First-principles data

* Sr-Mn-In compound SrMnIn3 [Pm-3m]: PBE0-1/3 atomic volume 28.7 Å3/atom
* zinc indium aluminum selenide Zn3InAlSe6 [R3], under biaxial strain of +3% in the (0001) plane, other dimensions fixed: MVS harmonic mean of the directional hole effective masses 0.686 mₑ